Computed values

ZrOsAs [P31m], P substituting for As (next to 6 Os and 3 Zr), 1 in 9 | rSCAN (remark: doubtful: the cell's symmetry or starting geometry may have kept it from a lower structure) | average DOS within approximately ±0.4 eV of the Fermi level: 0.465 states/eV per atom
Li1 Na1 Te1 [P4/nmm], (100) surface, 9.0-Å-thick slab | r²SCAN | electron affinity χ: 2.12 eV